Simulation summary

| Crystal | Space group | Case | Method | Distance from Zr to As (the 4 nearest As) [Å] | Stretching force constant between Zr and As (the 4 nearest As) [eV/Å²] |
|---|---|---|---|---|---|
| cubic indium(III) arsenide | No. 216 | Zr_In, q = +1 | HSE | 2.62 | 6.9 |